crystal; symmetry; case; functional; result; expt.
Mg2Zn3O5; Cm; -; rigid-ion Morse (force field); atomic volume 11.8 Å³ per atom; -
wurtzite AlN; P63mc; -; SevenNet-0+D3(BJ) (machine-learned potential); "shear modulus (VRH average) 101.4 GPa; Hill Young's modulus E_H 260.1 GPa; elastic stiffness c11 349.7 GPa; elastic stiffness c12 155.6 GPa; elastic stiffness c13 115.6 GPa; elastic stiffness c33 326.7 GPa"; shear modulus = 126 GPa (ceramic, hot-pressed), Young's modulus = 300 GPa (ceramic, 95% purity, zero open porosity), C11 = 410 GPa, C12 = 149 GPa (wurtzite, 298 K), C13 = 100 GPa (wurtzite, 300 K), C33 = 389 GPa
rhombohedral Bi1 Li2 Nb1 O6; R3; uniaxial [0001] strain of +2%; PBE; atomic volume 12.7 Å³ per atom; -
hexagonal carborundum (SiC); P6₃/mmc; -; revPBE; "mean density of states in a window of roughly ±0.2 eV centred on E_F 0.119 states/eV per atom; energy relative to the P3m1 phase 793.0 meV per atom"; -
Mg2Cd4S3Se3; P3m1; -; BLYP; atomic volume 28.4 Å³ per atom; -
cubic Ag1 Mn2 O4; Fd3̄m; -; r²SCAN; largest local magnetic moment (spin contribution) 3.630 Bohr magnetons; -
Zn4S3Se; Pm; -; r²SCAN; effective mass of electrons 0.19 m_0; -
monoclinic Cr1 F1 Li2 O2; C2/m; -; PBE+U; enthalpy of formation -2.67 eV/atom; -